Calculated properties

| Crystal | Case | Functional | Remark | non-radiative hole-capture barrier by Marcus theory, starting from charge state 0 [eV] |
|---|---|---|---|---|
| monoclinic hafnium(IV) oxide | H–Mg complex (H_i–Mg_Hf), net spin 0 μB at charge +1 and 1 μB at charge 0 | HISS | one charge is never the lowest (negative U); one vibration describes it poorly; the host also self-traps holes; from an extrapolated curve; such barriers missed their lab check, and real ones can be far lower | 0.29 |